Calculated properties

A C atom (bonded to H and 2 C, and to Rh of the surface; one of 5 alike) of intact adsorbed aniline on clean Rh(111) (coverage 1.01 × 10¹⁴ cm⁻²) was studied in PBEsol ΔSCF on r2SCAN+rVV10 geometries (remark: not checked against measurements), where its core-level C 1s binding-energy shift (relative to C bonded to H and 2 C in gaseous aniline, 1.39 and 1.39 Å from its heavy neighbours, after adding the adsorbate-free surface's work function) equals -0.07 eV.
A Cu interstitial in ferroelectric orthorhombic ZrO$_2$ was studied in HSE06 (remark: a lower state may be missing; the carriers may be the host's own; less sure for a partly filled d or f shell; the host's gap may be too narrow; this method missed its lab check), where its transition level above valence band (+3/+2) equals 0.48 eV, its transition level below conduction band (+3/+2) equals 5.05 eV, its transition level above valence band (+2/+1) equals 2.16 eV, its transition level below conduction band (+2/+1) equals 3.37 eV, its transition level above valence band (+1/-1) equals 4.54 eV and its transition level below conduction band (+1/-1) equals 0.99 eV.
Within HSE06-D3(BJ)//r2SCAN+rVV10, the reaction [C6H6N]* + MoCl5 → Cl* + [C6H6N]MoCl4 at a full inhibitor layer of aniline (bound by aniline + OH* → C6H6N* + H2O; 3.9 per nm²), less one molecule per cell, on amorphous Ta2O5 with 4.7 OH per nm² (1.27 nm² cell) (remark: not checked against measurements; one patch of a glass that a learned potential made; the separated products may be too high; the slab has a lower form) is found to have a reaction energy (from the separated reactants to the separated products) of -0.23 eV.
A Zn atom (bonded to 3 O and 1 H; to 4 O without the defect; 1.76 Å from the defect) at interstitial H (charge -1; as H on metal; nearest metals Zn at 1.7 Å, Zn at 1.8 Å, In at 2.7 Å, Zn at 2.7 Å and Zn at 2.9 Å) in amorphous In-Zn oxide (In:Zn = 1:3) was studied in r2SCAN (remark: not checked against measurements; a learned potential made the glass; usually not the lowest form at this charge; without the cell's charged background, about 0.2 eV higher per unit of positive charge; with the core hole its sign may differ), where its initial-state Zn 1s binding-energy shift (relative to its element's mean in the defect-free film) equals 0.70 eV and its initial-state Zn 1s binding-energy shift (relative to the same atom without the defect) equals 0.39 eV.
One impact of a neutral 35 eV Ar atom on clean (100) surface of silicon with buckled dimers in a p(2×2) arrangement (projectile launched perpendicular to the surface, aimed to miss top-layer silicon by 1.79 Å and silicon 1.4 Å deep by 0.84 Å, 0 K substrate, depths taken from the highest host atom, negative above it) was studied in r2SCAN molecular dynamics (remark: one trajectory, not a mean), where its depth of the projectile (at 1 fs) equals -3.32 Å, its depth of the projectile (at 6 fs) equals -2.67 Å, its depth of the projectile (at 11 fs) equals -2.02 Å, its depth of the projectile (at 16.1 fs) equals -1.37 Å, its depth of the projectile (at 21.3 fs) equals -0.73 Å and its depth of the projectile (at 26.9 fs) equals -0.09 Å.
Within r2SCAN, Ga on Zn's site at the I2 stacking fault on (0001) in ZnO (P63mc) (charge +1) is found to have a Bader charge of Ga (on the site nearest the fault plane) of 1.90 e, a distance from Ga to its nearest atom (on the site nearest the fault plane) of 1.87 Å, a Bader charge of Ga (far from the fault) of 1.91 e and a distance from Ga to its nearest atom (far from the fault) of 1.868 Å.
A Zn atom (bonded to 4 O; 3.88 Å from the defect) at interstitial H (charge +1; as a hydroxyl; nearest metals Ga at 2.3 Å, Zn at 2.4 Å, Zn at 2.5 Å, Ga at 2.6 Å and Zn at 3.2 Å) in a-InGaZnO$_4$ model prepared by cooling at 3 K/ps was studied in LAK on r2SCAN geometries (remark: such values missed their lab check; a learned potential made the glass), where its quadrupole coupling C_Q of ⁶⁷Zn equals 12.0 MHz.
a single Ru adatom on 3% biaxially tensile-strained Cu(100) was studied in RPBE (remark: not checked against measurements; the adatom is metastable, as it's lower once it enters or rearranges the surface), where its hopping diffusion barrier in the easiest direction equals 0.837 eV and its barrier for exchange with a surface atom equals 0.364 eV.
Within r2SCAN, Si substituting for Sc at the Σ5 (310)[001] symmetric tilt grain boundary in L12 Al$_3$Sc (solute coverage 0.95 atoms/nm²) is found to have a shortest Si-Al distance of 2.65 Å, a shortest Si-Sc distance of 2.68 Å and an expansion normal to the boundary, relative to the clean one of 0.10 Å.
An O atom (bonded to 2 In and 2 Zn; 2.91 Å from the defect) at interstitial H (charge -1; as a hydroxyl; nearest metals Zn at 2.3 Å, Ga at 2.5 Å, In at 2.5 Å, Zn at 2.7 Å and Ga at 2.8 Å) in amorphous phase of In-Ga-Zn-O with 4:1:1 cation stoichiometry was studied in r2SCAN (remark: such values missed their lab check; a learned potential made the glass; it may ionize in a larger cell; metals trap two of the electrons, and in HSE06 such forms are almost never as stable as charge +1; the sign means little, as η is near 1), where its quadrupole coupling C_Q of ¹⁷O equals -1.90 MHz and its field-gradient asymmetry η equals 0.95.
Within r2SCAN on HSE06 geometries, F at the O position complexed with the O vacancy in sapphire (Al$_2$O$_3$) (charge 0, spin 1/2, about C1 symmetry, nucleus: O with 4 Al at 1.85 to 1.97 Å, 3.37 Å from the atom with the most spin) (remark: in a test radical the isotropic part was over 25% off the all-electron value) is found to have an isotropic ¹⁷O hyperfine coupling a of -28.8 MHz and an axial ¹⁷O hyperfine coupling b (A∥ = a + 2b) of -2.92 MHz.
A N self-interstitial in wurtzite GaN (P6$_3$mc, hexagonal) (charge +2, spin 1/2, about C1 symmetry, nucleus: Ga with 4 N at 1.89 to 2.05 Å, 2.77 Å from the atom with the most spin) was studied in DD-PBE0 on HSE06 geometries, where its quadrupole coupling eQVzz/h of ⁶⁹Ga equals 68.1 MHz and its net spin on the atom (in its Voronoi cell) equals 0.034 electrons.